Task: estimate the r2SCAN+rVV10 result for the reaction [C2H3O2]* + MoOF4 → F* + [C2H3O2]MoOF3* at a full inhibitor layer of acetic acid (bound by AcOH + OH* → C2H3O2* + H2O; 5.4 per nm²), less one molecule per cell, on amorphous Al2O3 with 7.2×10¹⁴ OH/cm² (slab cell with a surface area of 1.11 nm²) (remark: not checked against measurements; in the adsorbed product the ligand only bridges to the surface; one patch of a glass that a learned potential made; the reference layer relaxed to a lower form; the slab has a lower form).
Answer: final-state energy with products adsorbed, relative to reactants at infinite separation -0.84 eV

Task: estimate the rev-vdW-DF2 result for the elementary step CH3C(CH2)CH2* + O* → CH3C(CH)CH2* + OH* on Mo(110) (remark: not checked against measurements).
Answer: ΔE_rxn (species adsorbed separately) 0.75 eV

Q: What does rev-vdW-DF2//r2SCAN+rVV10 give for the etch step *RuCl + *Cl → RuCl2(g) (the Ru is an adatom, and takes Cl from the terrace) on Ru(0001) + 1.0 Cl nm⁻² (terrace) (A = 1.01 nm² per surface cell) (remark: not checked against measurements)?
A: The reaction energy excluding product desorption is 0.22 eV.

Q: What does RPBE//rev-vdW-DF2 give for the reaction N2H4* → NH2NH* + H* on N/Ti-terminated TiN(100) (remark: not checked against measurements)?
A: The ΔE_rxn (species adsorbed separately) is 0.30 eV.

Q: What does optB88-vdW//rev-vdW-DF2 give for the reaction step from Zn(C2H5)* and WF6* to Zn(C2H5)F* and WF5* on the W(110) facet (remark: this method puts whole depositions too far uphill; an adsorbed state has a lower form, perhaps behind a barrier; an adsorbate has partly split)?
A: The ΔE_rxn (species adsorbed separately) is -1.70 eV.

Q: What does ωB97M-V//r2SCAN+rVV10 give for the reaction O-Hf(NEtMe)3* + AcOH → O-Hf(NEtMe)2(OAc)* + HNEtMe (co-reactant's ligand exchange; following O-H* + Hf(NEtMe)4 → O-Hf(NEtMe)3* + HNEtMe; the grafted Hf is bonded to one O and one OH of the surface) on α-cristobalite SiO2(101) terminated by 4.9 non-geminal single silanol groups per nm² (lateral cell area of 1.63 nm²) (remark: not checked against measurements; other bonds change too)?
A: The net reaction energy including product desorption, from separated reactants to separated products is -2.07 eV and the reaction energy from separated reactants to adsorbed products, before desorption is -1.80 eV.

Q: What does r2SCAN+rVV10//rev-vdW-DF2 give for the reaction CH3CNH* → CH2CNH* + H* on Rh(111) (remark: not checked against measurements; the slab's lower magnetic state isn't used)?
A: The ΔE_rxn (species adsorbed separately) is 0.08 eV.

Task: estimate the r2SCAN+rVV10//rev-vdW-DF2 result for the bond scission of adsorbed OCHNCHO that gives CHNCHO* and O* on copper (111) (remark: not checked against measurements).
Answer: ΔE_rxn (species adsorbed separately) 1.69 eV